Calculated properties

Compound & Symmetry & Functional & Remark & Heat of formation [eV/atom] & measured \\
\hline
Ru2Co2Ni & R3m & r²SCAN & doubtful: it includes the strain energy of another functional's geometry & 0.16 & - \\
tetragonal Mn2 Ni3 Pd3 & P4mm & LDA & doubtful: it includes the strain energy of another functional's geometry & 0.00 & - \\
tetragonal Ir1 Ta2 & I4/mcm & PBEsol & doubtful: it includes the strain energy of another functional's geometry & -0.41 & - \\
tetragonal Al2 In1 N8 Sc5 & I$\bar{4}$m2 & PET-OMat-S (machine-learned potential) & - & -1.34 & - \\
monoclinic Al1 N2 Sc1 & C2/m & r²SCAN+rVV10 & doubtful: it includes the strain energy of another functional's geometry & -1.77 & - \\
tetragonal Al3 Ta2 & P4/m & r²SCAN & - & -0.29 & Al3 Ta2 (phase not stated): formation enthalpy = -94.6 kJ/mol (298 K, Knudsen effusion mass spectrometry) \\
monoclinic Ag1 Br2 Cl2 Ga1 & C2/m & LDA & doubtful: it includes the strain energy of another functional's geometry & -0.92 & - \\
monoclinic Bi1 Ga1 Ge1 Te4 & P2 & PBE & - & -0.11 & - \\